| compound | space group | case | method | remark | result |
|---|---|---|---|---|---|
| Mn$_2$Ge$_2$Se$_3$Te | Pm | -2.4% [100] uniaxial strain, lateral dimensions fixed | LDA | - | electronic DOS in a window of about ±0.2 eV centered on the Fermi energy 0.378 states/eV per atom; near-E$_F$ spin polarization -9.23 %; maximum atom-resolved spin moment 4.064 Bohr magnetons |
| titanium tantalum carbide TiTaC$_2$ | P4/mmm | - | GGA-PBE | - | electronic DOS in a window of about ±0.2 eV centered on the Fermi energy 0.292 states/eV per atom; ⟨v$_F$⟩ 6.890 10⁵ m/s |
| TaW2Ti | Pmmm | - | GGA-PBEsol | - | electronic DOS in a window of about ±0.2 eV centered on the Fermi energy 1.212 states/eV per atom; ⟨v$_F$⟩ 4.528 10⁵ m/s; polarization-averaged intraband plasma energy 7.493 eV; product of resistivity and electron mean free path, averaged over directions 5.049 10⁻¹⁶ Ω m² |
| magnesium cadmium zinc sulfide MgCd$_2$ZnS$_4$ | Cm | in the unit cell of MgCd$_2$ZnSe$_4$ | TPSS | - | electron effective mass m* 0.17 m₀ |
| CuAsF4 | Cmmm | at 6 GPa | GGA-PBEsol | - | theoretical electronic band gap 0.00 eV |
| indium gallium aluminum oxide In$_2$GaAlO$_4$ | P$\bar{3}$1m | - | GGA-PBEsol | - | theoretical electronic band gap 0.00 eV |
| Mn-Fe compound MnFe$_3$ | Pm$\bar{3}$m | - | MACE-MPA-0 (machine-learned potential) | - | E$_{form}$ 0.03 eV/atom |
| cadmium arsenide CdAs | Fm$\bar{3}$m | - | LAK | - | electronic DOS in a window of about ±0.2 eV centered on the Fermi energy 0.574 states/eV per atom; ⟨v$_F$⟩ 8.406 10⁵ m/s |
| TiNbCN | R3m | - | GGA-PBE | doubtful: it includes the strain energy of another functional's geometry | E$_{form}$ -1.10 eV/atom |
| Ba-Pb compound BaPb$_3$ | R$\bar{3}$m | - | LDA | - | cell volume per atom 31.3 Å^3/atom |
| GaBP$_2$ | P3m1 | - | GW (G₀W₀@PBE) | - | theoretical minimum direct band gap 1.793 eV |
| GeSb2Te4 | R-3m | - | GGA-PBE | - | cell volume per atom 30.8 Å^3/atom |
| hafnium zirconium titanium oxide HfZrTi$_2$O$_8$ | C2/m | -0.5% biaxial strain parallel to (100) | r²SCAN | - | cell volume per atom 11.5 Å^3/atom |
| lithium scandium aluminum oxide Li$_2$ScAlO$_4$ | P$\bar{3}$m1 | - | GGA-PBE | - | electron effective mass m* 0.47 m₀ |
| ZrGeTiSiSe$_8$ | I$\bar{4}$m2 | pressurized to 10 GPa | revTPSS | doubtful | electronic DOS in a window of about ±0.4 eV centered on the Fermi energy 0.457 states/eV per atom |
| AsGa$_2$AlN$_4$ | P$\bar{4}$m2 | pressurized to 6 GPa | PET-OMat-S (machine-learned potential) | - | cell volume per atom 12.0 Å^3/atom |
| indium aluminum phosphide InAl$_2$P$_3$ | P3m1 | - | PET-OMAD-S (machine-learned potential) | - | Hill shear modulus 36.28 GPa; Hill-averaged Young's modulus 93.89 GPa; C11 131.4 GPa; C12 51.89 GPa; C13 43.16 GPa; C33 144.7 GPa |
| Pb$_2$SbCl | P4/mmm | - | PET-MAD-S 1.6 (machine-learned potential) | - | E$_{form}$ -0.40 eV/atom |
| PbTiSb2 | #160 | - | vdW-DF-cx | - | lowest Γ-point phonon frequency excluding acoustic modes (imaginary reported as negative) 18.96 cm⁻¹ |
| Li$_3$Ag$_3$PAs | P3m1 | under uniaxial strain of +1% in the [0001] direction | GGA-PBEsol | - | electronic DOS in a window of about ±0.2 eV centered on the Fermi energy 0.051 states/eV per atom; strain energy per atom 0.538 meV atom⁻¹; uniaxial stress (+ tensile, − compressive) 1.045 GPa |
| GeSi2O6 | C222 | +0.8% biaxial strain in the (010) plane | HSE06@PBE | - | theoretical electronic band gap 6.32 eV |
| gold dioxide | R$\bar{3}$m | - | r²SCAN | - | electronic DOS in a window of about ±0.2 eV centered on the Fermi energy 0.731 states/eV per atom; ⟨v$_F$⟩ 2.431 10⁵ m/s |
| FePSe3 | R-3 | at 6 GPa | PBE+D3(BJ) | doubtful | dilatation ΔV/V -9.953 % |
| ilmenite-type lithium tantalate | - | [11$\bar{2}$0]–[0001] shear strain: +3.6% | SevenNet-0 (machine-learned potential) | - | strain energy per atom 0.760 meV atom⁻¹; σ$_{shear}$ 0.577 GPa |
| tin silicide Sn$_7$Si$_5$ | P3m1 | pressurized to 1.5 GPa | GGA-PBE | - | cell volume per atom 28.8 Å^3/atom |
| niobium nitride Nb$_5$N$_6$ | P6$_3$/mcm | -3% biaxial strain parallel to (0001) | GGA-PBEsol | - | electronic DOS in a window of about ±0.4 eV centered on the Fermi energy 0.308 states/eV per atom; strain energy per atom 39.72 meV atom⁻¹; avg. in-plane stress (+ = tension) -20.18 GPa |
| ordered SnS$_{0.6}$Se$_{1.4}$ | Cm | [010]–[100] shear strain: +3.6% | PBE+D3(BJ) | - | strain energy per atom 3.310 meV atom⁻¹; σ$_{shear}$ 1.194 GPa |
| ordered Hf$_{0.5}$Ti$_{0.5}$N | Pmmn | +1.5% biaxial strain parallel to (001) | GGA-PBE | - | theoretical electronic band gap 0.00 eV |
| NbTe4W | - | 2D slab, biaxial strain ε_∥ = +2% | GGA-PBE | doubtful: the average over energy may be far from the value at the Fermi level itself, and can even change the other way | electronic DOS in a window of about ±0.2 eV centered on the Fermi energy 0.676 states/eV per atom |
| Th-Au compound ThAu | Cmcm | +3% biaxial strain parallel to (001) | r²SCAN | doubtful | ⟨v$_F$⟩ 3.514 10⁵ m/s |
| PbTaAsO6 | P312 | - | GGA-PBE | - | harmonic mean of the directional hole effective masses 0.615 m₀; Hill shear modulus 42.77 GPa; Hill-averaged Young's modulus 112.5 GPa; C11 224.7 GPa; C12 118.1 GPa |
| Al$_4$Sb$_3$N | P$\bar{4}$3m | in the unit cell of Ga$_4$Sb$_3$N | r²SCAN | - | electronic DOS in a window of about ±0.2 eV centered on the Fermi energy 0.282 states/eV per atom |